First-principles data

SrCaZn2As3 in C2/m
functional: r2SCAN
mean atoms-in-molecules (AIM) charge on Sr: 1.43 e
mean atoms-in-molecules (AIM) charge on Ca: 1.43 e
mean atoms-in-molecules (AIM) charge on Zn: 0.49 e
mean atoms-in-molecules (AIM) charge on As: -1.28 e

BaSr2Au2 in P4/mbm
functional: r2SCAN
wavelength of the reflectance dip: 440 nm
reflectance at the local minimum of the reflection spectrum: 37 %

La5In2Bi2 in Cmce
functional: r²SCAN+rVV10
zz component of the In electric-field-gradient tensor in its principal axis system: 8.89 ×10²¹ V/m²
asymmetry parameter of the electric field gradient at In: 0.01
abs(C_Q) for In: 166 MHz
maximum indium nuclear quadrupole resonance (NQR) frequency: 27.6 MHz
zz component of the Bi electric-field-gradient tensor in its principal axis system: 9.79 ×10²¹ V/m²
asymmetry parameter of the electric field gradient at Bi: 0.65

Li2TaNbRu2Ge2 in P-4m2
functional: r²SCAN shifted to the HSE06 gap
long-wavelength limit of the optical refractive index n_∞: 4.39
high-frequency dielectric constant: 19.3
n(589 nm): 6.47
long-wavelength refractive-index anisotropy: 0.002
Δn(589 nm): 0.010
direct absorption edge (α = 1 μm⁻¹): 2.05 eV